Simulation summary

compound & space group & theory & result \\
\hline
hexagonal Li$_2$NPt & P6/mmm & r2SCAN+rVV10 & atomic volume 12 Å³ per atom \\
monoclinic B$_2$BaC$_5$ & C2 & r2SCAN & formation energy -0.3 eV per atom \\